clean amorphous Al2O3 surface, one impact of a neutral 15 eV Ar atom, incident along the normal, aimed at a point 0.1 Å from the highest atom, which is O, on a line that passes 0.10 Å from O at the top and 1.49 Å from Al 0.5 Å below the top, slab at 0 K | r²SCAN molecular dynamics (remark: the total energy wasn't well conserved; one trajectory, not a mean; a learned potential made the glass) | kinetic energy of the retained atoms at the end of the 376 fs run: 3.69 eV | ΔE_pot(t_end = 376 fs): 5.43 eV | energy lost to the surrounding solid (modeled as damping) by the end of the simulation at 376 fs: 6.35 eV
initially bare Si(100), with buckled dimers (p(2×2)), after adding 13.5 F per nm², one impact of a neutral 25 eV Xe atom, incident along the normal, aimed at a point 0.1 Å from the highest Si atom, on a line that passes 1.30 Å from F 0.8 Å above the top and 1.50 Å from F 0.6 Å above the top, slab at 0 K | r²SCAN molecular dynamics (remark: the slab is thin for this impact; one trajectory, not a mean) | kinetic energy of the retained atoms at the end of the 623 fs run: 3.32 eV | ΔE_pot(t_end = 623 fs): 9.21 eV | energy lost to the surrounding solid (modeled as damping) by the end of the simulation at 623 fs: 11.58 eV
two-dimensional WSe2 monolayer, one impact of a neutral 25 eV Xe atom, incident along the normal, aimed at a point 0.1 Å from the highest W atom, on a line that passes 1.84 Å from Se at the top and 1.87 Å from Se at the top, slab at 0 K | r²SCAN molecular dynamics (remark: one trajectory, not a mean) | kinetic energy of the retained atoms at the end of the 360 fs run: 6.38 eV | ΔE_pot(t_end = 360 fs): 13.31 eV | energy lost to the surrounding solid (modeled as damping) by the end of the simulation at 360 fs: 1.39 eV
clean TiN(100), one impact of a neutral 25 eV Ar atom, incident along the normal, on a line that passes 1.08 Å from N at the top and 1.12 Å from Ti 0.2 Å below the top, slab at 0 K | r²SCAN molecular dynamics (remark: one trajectory, not a mean) | kinetic energy of the retained atoms at the end of the 302 fs run: 7.85 eV | ΔE_pot(t_end = 302 fs): 6.25 eV | energy lost to the surrounding solid (modeled as damping) by the end of the simulation at 302 fs: 7.56 eV
initially bare monoclinic HfO2(-111), after adding 10.7 HCl per nm², one impact of a neutral 25 eV Ar atom, incident along the normal, on a line that passes 1.65 Å from Cl 1.4 Å below the top and 0.67 Å from H 4.0 Å below the top, slab at 0 K | r²SCAN molecular dynamics (remark: the total energy wasn't well conserved; one trajectory, not a mean) | kinetic energy of the retained atoms at the end of the 630 fs run: 4.12 eV | ΔE_pot(t_end = 630 fs): 6.59 eV | energy lost to the surrounding solid (modeled as damping) by the end of the simulation at 630 fs: 12.87 eV
bare (110) face of Mo, one impact of a neutral 50 eV Ar atom, incident along the normal, on a line that passes 1.56 Å from Mo at the top and 1.68 Å from Mo at the top, slab at 0 K | r²SCAN molecular dynamics (remark: one trajectory, not a mean) | kinetic energy of the retained atoms at the end of the 645 fs run: 7.94 eV | ΔE_pot(t_end = 645 fs): 13.06 eV | energy lost to the surrounding solid (modeled as damping) by the end of the simulation at 645 fs: 22.69 eV
bare (111) face of Pt, one impact of a neutral 4 eV Xe atom, incident at 45° from the normal, on a line that passes 1.61 Å from Pt at the top and 0.84 Å from Pt at the top, slab at 0 K | r²SCAN molecular dynamics (remark: one trajectory, not a mean) | kinetic energy of the retained atoms at the end of the 478 fs run: 0.40 eV | ΔE_pot(t_end = 478 fs): 0.60 eV | energy lost to the surrounding solid (modeled as damping) by the end of the simulation at 478 fs: 0.27 eV
restructured bare β-Si3N4(0001) surface, one impact of a neutral 35 eV Ar atom, incident along the normal, aimed at a point 0.1 Å from the highest Si atom, on a line that passes 0.10 Å from Si 0.6 Å below the top and 1.66 Å from N at the top, slab at 0 K | r²SCAN molecular dynamics (remark: one trajectory, not a mean) | kinetic energy of the retained atoms at the end of the 285 fs run: 4.98 eV | ΔE_pot(t_end = 285 fs): 5.94 eV | energy lost to the surrounding solid (modeled as damping) by the end of the simulation at 285 fs: 22.18 eV
α-cristobalite SiO2(101) surface with 4.9 Cl atoms per nm², one impact of a neutral 25 eV Ar atom, incident along the normal, aimed at a point 0.1 Å from the highest Si atom, on a line that passes 0.79 Å from Cl 1.9 Å above the top and 0.10 Å from Si at the top, slab at 0 K | r²SCAN molecular dynamics (remark: one trajectory, not a mean) | kinetic energy of the retained atoms at the end of the 382 fs run: 5.25 eV | ΔE_pot(t_end = 382 fs): 10.30 eV | energy lost to the surrounding solid (modeled as damping) by the end of the simulation at 382 fs: 8.96 eV